Simulation summary

ordered ZnSe0.5S0.5 (P-4m2), m/n superlattice, m = 3, n = 3; PBEsol; average electron effective mass 0.13 mₑ
MgMnSe2 (P4/nmm), 4 + 4 superlattice; HISS (remark: not the ground state); calculated electronic band gap 1.75 eV
SrMgNiPdSi2 (P2/m), m/n superlattice, m = 1, n = 1; r2SCAN; avg. distance from Ni to its 7 NNs 2.489 Å; avg. distance from Pd to its 7 NNs 2.604 Å
MnFeCo2Ge2 (Pmc21), 1 + 1 superlattice; r2SCAN; reflectance at 589 nm 55.78 %; refractive index at 589 nm 3.253; refractive index at 193 nm 1.857; optical constant k at λ = 193 nm 2.015
Y3AsTe2 (P-3m1); MS-PBEl; DOS near E_F (about ±0.4 eV) 0.467 states/eV per atom
HfTe2 (P6_3mc); PBEsol; formation energy -0.81 eV per atom
SrAsH (R3m); r2SCAN; a-axis length 4.766 Å; c-axis lattice parameter 10.25 Å; D_calc 4.040 g cm⁻³; average nearest-neighbour interatomic distance 1.947 Å; avg. distance from Sr to its 3 NNs 2.757 Å
Sc4Au2TlCd (P4/mmm), 1 + 1 superlattice; PBEsol; formation energy -0.59 eV per atom